Calculated properties

formula; symmetry; system; method; remark; result
IrSi thermal ALD (IrH(PF3)4 → SiHCl3 → H2 pulse sequence) on IrSi(011) (Si-terminated, b < a < c); -; doses: 10 Pa for 2 s then 100 Pa for 10 s then 100 Pa for 10 s, with 5 s purges; a mean-field microkinetic model on rev-vdW-DF2 (worse than guessing on published processes); "this model missed its lab check; growth from the precursor alone may be false; some by-products' volatility is assumed; saturation is unsure, as dense layers rebuild the surface; no growth of IrSi; that may be false, as this functional puts deposition too far uphill; not yet steady"; "net Ir deposition per ALD cycle at 200 °C 0.00 atoms/nm²; net Si deposition per ALD cycle at 200 °C 0.012 atoms/nm²; net Ir deposition per ALD cycle at 300 °C 0.018 atoms/nm²; net Si deposition per ALD cycle at 300 °C 0.028 atoms/nm²"
vapor-phase elimination of atomic H from CH2(SiCl3)2 to give SiCl3CHSiCl3; -; parent molecule: bis(trichlorosilyl)methane; r2SCAN-D4//ωB97X-D3(BJ); not checked against measurements; energy required to break the bond at T = 0 K 4.05 eV
gaseous Os(OH)4; -; name: tetrahydroxoosmium; PBE0-D3(BJ)//ωB97X-D3(BJ); "not checked against measurements; a ground state's spin is unsure"; "vertical IP 8.94 eV; adiabatic ionization energy 8.06 eV; vertical EA 1.84 eV; AEA 2.31 eV"
CaPdIn4; Cmcm; r²SCAN geometry, a < c < b setting; DFT-HSE06; -; specific Sharvin conductance, (111) plane 0.502 ×10¹⁵ S/m²
gas-phase reaction VFCl3 → VCl3 + F; -; -; a collision-limit estimate on PBE0-D3(BJ); not checked against measurements; "log10 k∞ (s⁻¹), upper bound, 200 °C -30.3; log10 k∞ (s⁻¹), upper bound, 300 °C -22.1; log10 k∞ (s⁻¹), upper bound, 400 °C -16.3"
wurtzite GaN with Be on 12.5% of the cation sites and Ti on 12.5% of the cation sites; -; stress-free, one quasi-random Ga36Be6Ti6N48 cell; DFT-HSE06; the same calculation in r2SCAN+rVV10 missed its lab check; "optical dielectric constant normal to the c-axis 5.43; high-frequency relative permittivity ε∞ along c 5.64"
CuAl2 (copper dialuminide); I4/mcm; freestanding 0.49-nm-diameter nanowire oriented along the [110] direction, wire stoichiometry Al7Cu4, 11 atoms in the 1D unit cell, temperature 300 K, axial current flow; RPBE on rescaled r2SCAN geometries; "not checked against measurements; partly reconstructed from the ideal cut"; "ballistic conductance for a Fermi level shift of -0.2 eV 2.23 G₀; ballistic conductance for a Fermi level shift of -0.1 eV 2.38 G₀; ballistic conductance for a Fermi level shift of +0.1 eV 2.08 G₀; ballistic conductance for a Fermi level shift of +0.2 eV 2.25 G₀"
wurtzite ZnO with Na on 4.17% of the cation sites and Sc on 4.17% of the cation sites; -; stress-free, one quasi-random Zn44Na2Sc2O48 cell, uniform polarization reversal through the layered hexagonal structure; r2SCAN+rVV10; -; "volume per cation site (TS) 22.70 Å³; c/a (TS) 1.293; calculated energy band gap (at the transition state) 1.46 eV"
the gas-phase dissociative ionization e⁻ + SnF4(OH2) → SnF4 + H2O⁺ + 2 e⁻; -; -; PBE0-D3(BJ)//ωB97X-D3(BJ); not checked against measurements; thermochemical threshold Eth(0 K) 13.08 eV
single copper atom substituted into the molybdenum lattice 5.2 Å beneath the (111) face; -; -; rev-vdW-DF2; "this method missed its lab check on pure metals; run without spin, though it may be magnetic"; energy to replace one molybdenum atom with copper using the elemental solids as reservoirs 1.35 eV
amorphous Si3N4 with 4.3 NH2 and 4.3 NH per 100 Å² of surface; -; reaction NH2* + PhCOOH → C7H5O2* + NH3 (PhCOOH = benzoic acid), surface cell area 1.16 nm²; HSE06-D3(BJ)//r2SCAN+rVV10; "not checked against measurements; its edge-sharing tetrahedra may be unusually reactive; one patch of a glass that a learned potential made; the slab has a lower form"; "reaction energy with the products still adsorbed, referenced to the separated reactants -1.02 eV; reaction energy from the separated reactants to the separated products -0.70 eV; desorption energy of the gaseous by-product 0.33 eV"
interstitial F at the Si-terminated CoSi2(111)/Ti(0001) coincidence interface; -; solute coverage 1 atom per 0.86 nm², 7:12 coincidence cell, 10.9° rotation, Ti strained -2.2% and -2.2%; DFT-PBEsol; "the same calculation in r2SCAN missed its lab check; an idealized interface, with no sites tried inside the Ti; the partner has distorted; the fracture surfaces are metastable; the interface was relaxed in a higher electronic state; the conductor would break within itself first"; effect of solute on work of separation, per solute atom, Rice-Wang (positive = cohesion-enhancing, negative = embrittling), CoSi2-side fracture surface carrying the solute 0.05 eV
monoclinic (P21/c) Hf0.5Zr0.5O2 with Sc on 6.25% of cation sites and F on 3.12% of anion sites; -; fully relaxed, single Hf15Zr15Sc2O62F2 SQS; r2SCAN+rVV10; -; "mean static relative permittivity at constant strain 18.0; smallest eigenvalue of the static εr tensor at zero strain change 15.0; intermediate principal component of the static permittivity tensor (clamped) 18.9; highest principal component of the static clamped-strain permittivity 20.2"
the gas-phase reaction Ru2F10 → 2 RuF5; -; -; r2SCAN+rVV10//PBE0-D3(BJ); "not checked against measurements; a ground state's spin is unsure"; dissociation enthalpy ΔH_diss at 298 K 204.0 kJ/mol
uncovered (111) face of copper; -; "F atom (bonded to Mo; F-Mo 1.83 Å; one of 2 alike) of intact adsorbed MoF6, at a coverage of 1.14/nm²"; r2SCAN ΔSCF on r2SCAN+rVV10 geometries; "its lab check passed, but had no case like this; a charge-transfer final state, so the main line may lie higher"; BE(F 1s) relative to the Fermi edge with single-line experimental calibration 683.46 eV
amorphous Si2N2O with surface concentrations [NH2] = 1.7 nm⁻², [OH] = 3.4 nm⁻² and [NH] = 3.4 nm⁻²; -; "etch step (*NH)(*O)SiF2 + HF(g) → (*O)SiF3···*NH2 (HF adding across the Si-N back bond; once the site has reacted with 1 HF), 1.18 nm² cell, at the silicon atom that initially has bonds of 1.58 and 1.60 Å to fluorine, 1.62 Å to oxygen and 1.68 Å to nitrogen"; r2SCAN+rVV10; "not checked against measurements; one patch of a glass that a learned potential made; one site of one small amorphous model; the surface is metastable, as it has a lower form"; "energy change on adsorption of the intact reactant (negative if bound) -0.82 eV; product energy relative to the separated reactants at the best site found -0.54 eV"